Calculated properties

Task: estimate the GGA-PBEsol result for Mo2Ru2CN in #44.
Answer: density of electronic states g(E) within roughly 0.2 eV on either side of the Fermi level 0.663 states/eV per atom, Drude ħω_p (rms average over x, y and z) 3.719 eV and direction-averaged ρλ 11.54 10⁻¹⁶ Ω m²

Task: estimate the HSE result for CoPdAg2In in P3m1.
Answer: density of electronic states g(E) within roughly 0.2 eV on either side of the Fermi level 0.387 states/eV per atom, spin polarisation in the vicinity of the Fermi level -15.64 % and maximum atom-resolved spin moment 2.111 μ_B

Task: estimate the DFT-LDA result for ZrCuInAl in #47.
Answer: density of electronic states g(E) within roughly 0.2 eV on either side of the Fermi level 0.344 states/eV per atom and average v_F 5.866 10⁵ m/s

Q: What does TM give for TiAgB in #63?
A: The density of electronic states g(E) within roughly 0.2 eV on either side of the Fermi level is 0.404 states/eV per atom.

Task: estimate the HSE12s+SOC result for Hf2BSe MAX phase.
Answer: density of electronic states g(E) within roughly 0.2 eV on either side of the Fermi level 0.334 states/eV per atom

Task: estimate the rSCAN result for TiAuAl in #187.
Answer: density of electronic states g(E) within roughly 0.2 eV on either side of the Fermi level 0.722 states/eV per atom, average v_F 3.326 10⁵ m/s and energy relative to the F-43m phase 4.76 meV/atom

Q: What does r²SCAN give for Mg3La in Pm-3m?
A: The density of electronic states g(E) within roughly 0.2 eV on either side of the Fermi level is 1.109 states/eV per atom and the average v_F is 3.512 10⁵ m/s.

Q: What does LDA (VWN) give for ZrTaNb2 in #225?
A: The density of electronic states g(E) within roughly 0.2 eV on either side of the Fermi level is 1.706 states/eV per atom and the average v_F is 4.398 10⁵ m/s.

Q: What does HSE give for Nb5Ge in #65?
A: The density of electronic states g(E) within roughly 0.2 eV on either side of the Fermi level is 0.560 states/eV per atom.

Task: estimate the LDA (VWN) result for Hf2ZrNbN4 in P-6m2.
Answer: density of electronic states g(E) within roughly 0.2 eV on either side of the Fermi level 0.370 states/eV per atom

Task: estimate the r2SCAN+SOC result for NbRh2Zn in #123 (constrained to the MoRh2Zn lattice).
Answer: density of electronic states g(E) within roughly 0.2 eV on either side of the Fermi level 0.666 states/eV per atom and average v_F 5.805 10⁵ m/s

Q: What does HSE give for TiMo2Ru3 in #123?
A: The density of electronic states g(E) within roughly 0.2 eV on either side of the Fermi level is 0.685 states/eV per atom.

Q: What does HSE give for L12 TiPt3 in Pm-3m (+1% uniaxial strain along [111])?
A: The density of electronic states g(E) within roughly 0.2 eV on either side of the Fermi level is 0.202 states/eV per atom, the average v_F is 3.726 10⁵ m/s, the E_strain is 1.775 meV/atom and the axial stress under uniaxial loading (tensile positive) is 3.795 GPa.

Task: estimate the HSE result for Mg2AuSn in #123 (remark: doubtful).
Answer: density of electronic states g(E) within roughly 0.2 eV on either side of the Fermi level 0.306 states/eV per atom

Task: estimate the r2SCAN+rVV10 result for TaAlPt4 in #216.
Answer: density of electronic states g(E) within roughly 0.2 eV on either side of the Fermi level 0.519 states/eV per atom

Task: estimate the r²SCAN result for MgYIr2Ga2 in #164.
Answer: density of electronic states g(E) within roughly 0.2 eV on either side of the Fermi level 0.245 states/eV per atom, Drude ħω_p (rms average over x, y and z) 3.782 eV, Drude ħω_p (ab-plane component) 4.415 eV, bare c-axis plasma frequency ω_p,c 1.982 eV, direction-averaged ρλ 24.67 10⁻¹⁶ Ω m² and resistivity–mean free path product in the basal plane 18.68 10⁻¹⁶ Ω m²